DFT results

## bare Mo(110) slab, surface Mo atom (bonded to 10 Mo, and to C and Al of the adsorbate; 0.1 Å above the adsorbate-free surface's top heavy atom) beside intact adsorbed AlHMe2, surface coverage 0.89 nm⁻²
RPBE ΔSCF on r2SCAN+rVV10 geometries results
remark: its lab check passed, but had no case like this; partly dissociated, with a bond stretched by over 18%; at best metastable, as a reacted form is lower
BE(Mo 3d5/2) relative to the Fermi edge with single-line experimental calibration: 227.64 eV
Mo 3d5/2 binding energy shift relative to the substrate peak: -0.25 eV